[RPBE//rev-vdW-DF2] NHN* → NH* + N* on Rh(100) (remark: not checked against measurements): ΔEr (each adsorbed species calculated separately) = -0.84 eV